{"compound": "La3Ni2Sn7", "space_group": "Cmmm", "system": "-1.6% uniaxial strain along [010]", "method": "r2SCAN", "a [Å]": 4.639, "lattice parameter b [Å]": 27.33, "c-axis length [Å]": 4.654, "ρ [g cm⁻³]": 7.681, "mean nearest-neighbour (NN) spacing [Å]": 2.791, "minimum first-shell coordination distance d_min of La [Å]": 3.286}
{"compound": "tetragonal GeS2", "space_group": "I-42d", "method": "PBEsol", "a [Å]": 5.579, "c-axis length [Å]": 9.010, "ρ [g cm⁻³]": 3.239, "mean nearest-neighbour (NN) spacing [Å]": 2.229, "measured": "a = 5.48, c = 9.14 Å (II); GeS2 (orthorhombic, Fdd2): density = 3.01 g/cm³"}
{"compound": "CdPb4Te5", "space_group": "C2/m, monoclinic", "system": "at 6 GPa", "method": "HSE06", "a [Å]": 14.52, "lattice parameter b [Å]": 4.393, "c-axis length [Å]": 10.71, "ρ [g cm⁻³]": 8.799, "mean nearest-neighbour (NN) spacing [Å]": 3.052, "minimum first-shell coordination distance d_min of Cd [Å]": 2.972}
{"compound": "ordered Ba0.5Sr0.5O2", "space_group": "C2/m, monoclinic", "system": "at 12 GPa", "method": "HSE06", "a [Å]": 6.476, "lattice parameter b [Å]": 5.038, "c-axis length [Å]": 5.038, "ρ [g cm⁻³]": 5.838, "mean nearest-neighbour (NN) spacing [Å]": 1.807}